r2SCAN + SOC gives AgGa<sub>3</sub>As<sub>2</sub>Se<sub>2</sub> [P-4m2, no. 115] (remark: The undoped crystal's own electrons and holes change the coefficient by 10 μV/K or more up to 10¹⁸ per cm³ at 600 K and up to 10¹⁹ at 900 K, and the second set's often at heavier doping and lower temperature too. Those values, of which some even have their sign reversed, hang on the gap, and on giving electrons and holes the same relaxation time. r2SCAN usually makes a gap too narrow. HSE06 gives these bands a gap of 0.87 eV) a undoped conductivity over relaxation time (300 K) of 0.00052 ×10¹⁸ per Ω m s, a undoped conductivity over relaxation time (600 K) of 0.081 ×10¹⁸ per Ω m s and a undoped conductivity over relaxation time (900 K) of 0.53 ×10¹⁸ per Ω m s.
r2SCAN + SOC predicts that Ca<sub>2</sub>Pt<sub>3</sub>O<sub>8</sub> [R-3m, no. 166] (remark: The undoped crystal's own electrons and holes change the coefficient by 10 μV/K or more up to 10¹⁸ per cm³ at 900 K, and the second set's often at heavier doping and lower temperature too. Those values hang on the gap, and on giving electrons and holes the same relaxation time. r2SCAN usually makes a gap too narrow. HSE06 gives these bands a gap of 2.98 eV) has a undoped conductivity over relaxation time (900 K) of 0.0013 ×10¹⁸ per Ω m s.
r2SCAN + SOC gives Ag<sub>2</sub>SnGeS<sub>4</sub> [Pmn2<sub>1</sub>, no. 31] a undoped conductivity over relaxation time (900 K) of 0.00042 ×10¹⁸ per Ω m s.
r2SCAN + SOC predicts that AgBiCr<sub>2</sub>O<sub>8</sub> [I-4, no. 82] (remark: The undoped crystal's own electrons and holes change the coefficient by 10 μV/K or more up to 10¹⁹ per cm³ at 900 K, and the second set's often at heavier doping and lower temperature too. Those values hang on the gap, and on giving electrons and holes the same relaxation time. r2SCAN usually makes a gap too narrow. HSE06 gives these bands a gap of 2.28 eV; The holes are so heavy that they may hop rather than move in bands, which the calculation assumes) has a undoped conductivity over relaxation time (a, 900 K) of 0.0060 ×10¹⁸ per Ω m s and a undoped conductivity over relaxation time (c, 900 K) of 0.0012 ×10¹⁸ per Ω m s.
r2SCAN + SOC gives ZnSnAs<sub>2</sub> [R3m, no. 160] (remark: The undoped crystal's own electrons and holes change the coefficient by 10 μV/K or more up to 10¹⁹ per cm³ at 300 K, up to 10²⁰ at 600 K and up to 10²⁰ at 900 K, and the second set's often at heavier doping and lower temperature too. Those values, of which some even have their sign reversed, hang on the gap, and on giving electrons and holes the same relaxation time. r2SCAN usually makes a gap too narrow. HSE06 gives these bands a gap of 0.04 eV) a undoped conductivity over relaxation time (a, 300 K) of 1.2 ×10¹⁸ per Ω m s, a undoped conductivity over relaxation time (a, 600 K) of 5.1 ×10¹⁸ per Ω m s, a undoped conductivity over relaxation time (a, 900 K) of 11 ×10¹⁸ per Ω m s, a undoped conductivity over relaxation time (c, 300 K) of 0.84 ×10¹⁸ per Ω m s, a undoped conductivity over relaxation time (c, 600 K) of 3.8 ×10¹⁸ per Ω m s and a undoped conductivity over relaxation time (c, 900 K) of 8.2 ×10¹⁸ per Ω m s.
r2SCAN + SOC gives hexagonal-diamond Ge (remark: The undoped crystal's own electrons and holes change the coefficient by 10 μV/K or more up to 10¹⁹ per cm³ at 300 K, up to 10¹⁹ at 600 K and up to 10²⁰ at 900 K, and the second set's often at heavier doping and lower temperature too. Those values, of which some even have their sign reversed, hang on the gap, and on giving electrons and holes the same relaxation time. r2SCAN can close a real gap. HSE06 gives these bands a gap of 0.29 eV) a undoped conductivity over relaxation time (a, 300 K) of 0.78 ×10¹⁸ per Ω m s, a undoped conductivity over relaxation time (a, 600 K) of 2.4 ×10¹⁸ per Ω m s, a undoped conductivity over relaxation time (a, 900 K) of 5.0 ×10¹⁸ per Ω m s, a undoped conductivity over relaxation time (c, 300 K) of 0.12 ×10¹⁸ per Ω m s, a undoped conductivity over relaxation time (c, 600 K) of 0.65 ×10¹⁸ per Ω m s and a undoped conductivity over relaxation time (c, 900 K) of 2.6 ×10¹⁸ per Ω m s.
r2SCAN + SOC gives half-Heusler DyNiBi (remark: The undoped crystal's own electrons and holes change the coefficient by 10 μV/K or more up to 10¹⁸ per cm³ at 300 K, up to 10¹⁹ at 600 K and up to 10²⁰ at 900 K, and the second set's often at heavier doping and lower temperature too. Those values, of which some even have their sign reversed, hang on the gap, and on giving electrons and holes the same relaxation time. In the DFT code and without spin-orbit coupling, HSE06 gives these bands a gap of 0.31 eV) a undoped conductivity over relaxation time (300 K) of 0.030 ×10¹⁸ per Ω m s, a undoped conductivity over relaxation time (600 K) of 0.92 ×10¹⁸ per Ω m s and a undoped conductivity over relaxation time (900 K) of 3.6 ×10¹⁸ per Ω m s.
r2SCAN + SOC predicts that BaAg<sub>2</sub>SiTe<sub>3</sub>S [Cm, no. 8] (remark: The undoped crystal's own electrons and holes change the coefficient by 10 μV/K or more up to 10¹⁸ per cm³ at 900 K, and the second set's often at heavier doping and lower temperature too. Those values hang on the gap, and on giving electrons and holes the same relaxation time. r2SCAN usually makes a gap too narrow. HSE06 gives these bands a gap of 1.28 eV) has a undoped conductivity over relaxation time (best conducting, 600 K) of 0.00081 ×10¹⁸ per Ω m s, a undoped conductivity over relaxation time (best conducting, 900 K) of 0.025 ×10¹⁸ per Ω m s, a undoped conductivity over relaxation time (second, 600 K) of 0.00075 ×10¹⁸ per Ω m s, a undoped conductivity over relaxation time (second, 900 K) of 0.024 ×10¹⁸ per Ω m s, a undoped conductivity over relaxation time (third, 600 K) of 0.00058 ×10¹⁸ per Ω m s and a undoped conductivity over relaxation time (third, 900 K) of 0.016 ×10¹⁸ per Ω m s.
r2SCAN + SOC gives YbClF [P4/nmm, no. 129] (remark: The undoped crystal's own electrons and holes change the coefficient by 10 μV/K or more up to 10¹⁹ per cm³ at 300 K, up to 10²¹ at 600 K and up to 10²¹ at 900 K, and the second set's often at heavier doping and lower temperature too. Those values, of which some even have their sign reversed, hang on the gap, and on giving electrons and holes the same relaxation time. r2SCAN usually makes a gap too narrow. HSE06 gives these bands a gap of 2.61 eV; The holes are so heavy that they may hop rather than move in bands, which the calculation assumes) a undoped conductivity over relaxation time (a, 600 K) of 0.61 ×10¹⁸ per Ω m s, a undoped conductivity over relaxation time (a, 900 K) of 4.3 ×10¹⁸ per Ω m s, a undoped conductivity over relaxation time (c, 600 K) of 0.32 ×10¹⁸ per Ω m s and a undoped conductivity over relaxation time (c, 900 K) of 2.3 ×10¹⁸ per Ω m s.
HSE06 + SOC predicts that Y<sub>3</sub>SbO<sub>3</sub> [C2/m, no. 12] has a undoped conductivity over relaxation time (best conducting, 600 K) of 0.0084 ×10¹⁸ per Ω m s, a undoped conductivity over relaxation time (best conducting, 900 K) of 0.28 ×10¹⁸ per Ω m s, a undoped conductivity over relaxation time (second, 600 K) of 0.00066 ×10¹⁸ per Ω m s, a undoped conductivity over relaxation time (second, 900 K) of 0.018 ×10¹⁸ per Ω m s, a undoped conductivity over relaxation time (third, 600 K) of 0.00017 ×10¹⁸ per Ω m s and a undoped conductivity over relaxation time (third, 900 K) of 0.0051 ×10¹⁸ per Ω m s.
r2SCAN + SOC predicts that AgPb<sub>2</sub>Br<sub>5</sub> [C2/c, no. 15] has a undoped conductivity over relaxation time (best conducting, 900 K) of 0.00035 ×10¹⁸ per Ω m s, a undoped conductivity over relaxation time (second, 900 K) of 0.00027 ×10¹⁸ per Ω m s and a undoped conductivity over relaxation time (third, 900 K) of 0.00010 ×10¹⁸ per Ω m s.
r2SCAN + SOC predicts that KCuHfS<sub>3</sub> [Cmcm, no. 63] (remark: The undoped crystal's own electrons and holes change the coefficient by 10 μV/K or more up to 10¹⁸ per cm³ at 900 K, and the second set's often at heavier doping and lower temperature too. Those values hang on the gap, and on giving electrons and holes the same relaxation time. r2SCAN usually makes a gap too narrow. HSE06 gives these bands a gap of 1.64 eV) has a undoped conductivity over relaxation time (a, 600 K) of 0.0022 ×10¹⁸ per Ω m s, a undoped conductivity over relaxation time (a, 900 K) of 0.089 ×10¹⁸ per Ω m s, a undoped conductivity over relaxation time (b, 600 K) of 1.9e-05 ×10¹⁸ per Ω m s, a undoped conductivity over relaxation time (b, 900 K) of 0.00050 ×10¹⁸ per Ω m s, a undoped conductivity over relaxation time (c, 600 K) of 0.00041 ×10¹⁸ per Ω m s and a undoped conductivity over relaxation time (c, 900 K) of 0.016 ×10¹⁸ per Ω m s.
r2SCAN + SOC gives hexagonal BaTiS<sub>3</sub> [P6<sub>3</sub>/mmc, no. 194] (remark: The undoped crystal's own electrons and holes change the coefficient by 10 μV/K or more up to 10²⁰ per cm³ at 300 K, up to 10²⁰ at 600 K and up to 10²¹ at 900 K, and the second set's often at heavier doping and lower temperature too. Those values, of which some even have their sign reversed, hang on the overlap, and on giving electrons and holes the same relaxation time. r2SCAN can close a real gap. HSE06 gives these bands a gap of 0.17 eV) a undoped conductivity over relaxation time (300 K) of 4.0 ×10¹⁸ per Ω m s, a undoped conductivity over relaxation time (600 K) of 7.6 ×10¹⁸ per Ω m s and a undoped conductivity over relaxation time (900 K) of 13 ×10¹⁸ per Ω m s.
HSE06 + SOC predicts that Sc<sub>2</sub>Se<sub>3</sub> [Fddd, no. 70] has a undoped conductivity over relaxation time (a, 600 K) of 2.3e-05 ×10¹⁸ per Ω m s, a undoped conductivity over relaxation time (a, 900 K) of 0.0030 ×10¹⁸ per Ω m s, a undoped conductivity over relaxation time (b, 600 K) of 2.4e-05 ×10¹⁸ per Ω m s, a undoped conductivity over relaxation time (b, 900 K) of 0.0030 ×10¹⁸ per Ω m s, a undoped conductivity over relaxation time (c, 600 K) of 2.3e-05 ×10¹⁸ per Ω m s and a undoped conductivity over relaxation time (c, 900 K) of 0.0028 ×10¹⁸ per Ω m s.
r2SCAN + SOC predicts that Cu<sub>2</sub>ZnO<sub>4</sub> [I4<sub>1</sub>/amd, no. 141] (remark: The undoped crystal's own electrons and holes change the coefficient by 10 μV/K or more up to 10¹⁹ per cm³ at 600 K and up to 10²⁰ at 900 K, and the second set's often at heavier doping and lower temperature too. Those values, of which some even have their sign reversed, hang on the gap, and on giving electrons and holes the same relaxation time. r2SCAN usually makes a gap too narrow. HSE06 gives these bands a gap of 2.26 eV) has a undoped conductivity over relaxation time (a, 300 K) of 4.3e-05 ×10¹⁸ per Ω m s, a undoped conductivity over relaxation time (a, 600 K) of 0.071 ×10¹⁸ per Ω m s, a undoped conductivity over relaxation time (a, 900 K) of 1.0 ×10¹⁸ per Ω m s, a undoped conductivity over relaxation time (c, 300 K) of 3.3e-05 ×10¹⁸ per Ω m s, a undoped conductivity over relaxation time (c, 600 K) of 0.043 ×10¹⁸ per Ω m s and a undoped conductivity over relaxation time (c, 900 K) of 0.52 ×10¹⁸ per Ω m s.
HSE06 + SOC gives Tl<sub>2</sub>Te<sub>3</sub> [C2/c, no. 15] a undoped conductivity over relaxation time (best conducting, 600 K) of 0.015 ×10¹⁸ per Ω m s, a undoped conductivity over relaxation time (best conducting, 900 K) of 0.27 ×10¹⁸ per Ω m s, a undoped conductivity over relaxation time (second, 600 K) of 0.0077 ×10¹⁸ per Ω m s, a undoped conductivity over relaxation time (second, 900 K) of 0.15 ×10¹⁸ per Ω m s, a undoped conductivity over relaxation time (third, 600 K) of 0.0072 ×10¹⁸ per Ω m s and a undoped conductivity over relaxation time (third, 900 K) of 0.14 ×10¹⁸ per Ω m s.